Computed values

- Ba3SbI3 (I4132): r²SCAN+rVV10 ΔHf -1.83 eV atom⁻¹
- Br6KW (Cm, monoclinic): DFT (r2SCAN) ΔHf -0.93 eV atom⁻¹